Calculated properties

crystal, system, method, remark, O 1s XPS binding energy shift (initial-state approximation) referenced to the mean of all O sites in the defect-free film [eV], initial-state O 1s core-level binding energy shift relative to the same atom in the defect-free structure [eV]
a-InZnO (In:Zn = 1:3), "O atom (bonded to 4 Zn; 2.88 Å from the defect) at interstitial H (charge -1; as a hydroxyl; nearest metals Zn at 2.3 Å, Zn at 2.5 Å, Zn at 2.7 Å, In at 2.7 Å and In at 2.7 Å)", r2SCAN, "not checked against measurements; a learned potential made the glass; it may ionize in a larger cell; metals trap two of the electrons, and in HSE06 such forms are almost never as stable as charge +1; without the cell's charged background, about 0.2 eV higher per unit of positive charge; with the core hole its sign may differ", -0.18, -0.21
"In-Ga-Zn oxide (amorphous, 1:2:1 metal atomic ratio)", "O atom (bonded to 2 In and 1 Ga; 3.47 Å from the defect) at interstitial H (charge +1; as a hydroxyl; nearest metals Ga at 2.5 Å, Ga at 2.5 Å, Zn at 2.9 Å, In at 3.0 Å and In at 3.9 Å)", r2SCAN, "not checked against measurements; a learned potential made the glass; without the cell's charged background, about 0.2 eV higher per unit of positive charge; with the core hole its sign may differ", -0.05, -0.03